Calculated properties

MgCd₂Se₃ [Imm2, No. 44] by Boltzmann equation in r2SCAN+rVV10 => off-diagonal share of the lattice thermal conductivity at 300 K from r2SCAN Boltzmann transport 1.65 %, κ_L anisotropy (max/min) at 300 K from the r²SCAN phonon BTE 1.33, lattice thermal conductivity along the least conductive direction at 300 K (BTE, r2SCAN) 4.21 W/(m·K), r2SCAN Boltzmann-equation mean phonon linewidth relative to frequency at 300 K 1.76 %, orientation-averaged phonon thermal conductivity at 300 K from r²SCAN Boltzmann transport calculations 4.91 W/(m·K), direction-averaged lattice thermal conductivity κ_L for 20 nm grains at 300 K from dispersion-corrected r2SCAN 1.39 W/(m·K)